{"formula": "orthorhombic molybdenum hemicarbide", "case": "(121)-oriented surface", "xc": "DFT (r2SCAN)", "workfunction [eV]": 4.7, "experiment": "Mo2C (phase not stated): work function 4.74 eV"}
{"formula": "La₂Rb₂S₃", "sg": "R-3m, no. 166", "case": "(0001)-oriented surface", "xc": "r2SCAN+rVV10", "workfunction [eV]": 2.8}
{"formula": "BaPd₂Sn", "sg": "Pnma, no. 62", "case": "(001)-oriented surface", "xc": "DFT (r2SCAN)", "workfunction [eV]": 3.5}
{"formula": "Co2MnSn", "sg": "Fm-3m", "case": "(110) surface", "xc": "DFT (r2SCAN)", "workfunction [eV]": 4.5}
{"formula": "CuMg₂Zn₃", "sg": "P4₃32, no. 212", "case": "(210)-oriented surface", "xc": "DFT (r2SCAN)", "workfunction [eV]": 4.0}
{"formula": "AlIr₂Zn₂", "sg": "I4/mmm, no. 139", "case": "(001)-oriented surface", "xc": "DFT (r2SCAN)", "workfunction [eV]": 3.4}
{"formula": "ZrPdSb", "sg": "Pnma", "case": "(101) surface", "xc": "DFT (r2SCAN)", "workfunction [eV]": 3.8}
{"formula": "Sc3InO2", "sg": "Pmmn", "case": "(012) surface", "xc": "DFT (r2SCAN)", "workfunction [eV]": 3.7}
{"formula": "AuGaNi", "sg": "P4mm, no. 99", "case": "(110)-oriented surface, ISPIN = 1", "xc": "r2SCAN+rVV10", "workfunction [eV]": 4.9}
{"formula": "C₃Hg₂Zr₄", "sg": "P-3m1, no. 164", "case": "(0001)-oriented surface", "xc": "DFT (r2SCAN)", "workfunction [eV]": 4.0}
{"formula": "B₆LuTa₂", "sg": "R-3m, no. 166", "case": "(10-12)-oriented surface", "xc": "DFT (r2SCAN)", "workfunction [eV]": 4.1}
{"formula": "La₂Sn", "sg": "I4/mmm, no. 139", "case": "(001)-oriented surface", "xc": "r2SCAN+rVV10", "workfunction [eV]": 3.0}
{"formula": "Pd₈W", "sg": "I4/mmm, no. 139", "case": "(301)-oriented surface", "xc": "DFT (r2SCAN)", "workfunction [eV]": 5.0}
{"formula": "AcGe₃", "sg": "P6₃/mmc, no. 194", "case": "(10-12)-oriented surface", "xc": "DFT (r2SCAN)", "workfunction [eV]": 3.6}
{"formula": "ScTc₄Ti₂", "sg": "R-3m, no. 166", "case": "(21-37)-oriented surface", "xc": "DFT (r2SCAN)", "workfunction [eV]": 3.9}
{"formula": "TiFeIr2", "sg": "Fm-3m", "case": "(331) surface", "xc": "DFT (r2SCAN)", "workfunction [eV]": 4.3}
{"formula": "V3WRe5Al", "sg": "I4/mmm", "case": "(100) surface", "xc": "DFT (r2SCAN)", "workfunction [eV]": 4.9}
{"formula": "alpha-manganese bismuthide", "case": "(21-30)-oriented surface", "xc": "DFT (r2SCAN)", "workfunction [eV]": 4.2}
{"formula": "Mo₂Tc₂Ti₃", "sg": "Cmcm, no. 63", "case": "(151)-oriented surface", "xc": "DFT (r2SCAN)", "workfunction [eV]": 4.4}
{"formula": "CsSe₈Zr₆", "sg": "Pmm2, no. 25", "case": "(010)-oriented surface", "xc": "DFT (r2SCAN)", "workfunction [eV]": 0.9}
{"formula": "AlBe₂Ir₃", "sg": "P-3m1, no. 164", "case": "(01-12)-oriented surface", "xc": "DFT (r2SCAN)", "workfunction [eV]": 5.0}
{"formula": "La10C2O3N5", "sg": "C2/m", "case": "(102) surface", "xc": "r2SCAN+rVV10", "workfunction [eV]": 1.7}
{"formula": "B2 HfRu", "sg": "Pm-3m", "case": "(100) surface", "xc": "DFT (r2SCAN)", "workfunction [eV]": 3.2}
{"formula": "D022 Pt₃V", "case": "(111)-oriented surface", "xc": "DFT (r2SCAN)", "workfunction [eV]": 5.0}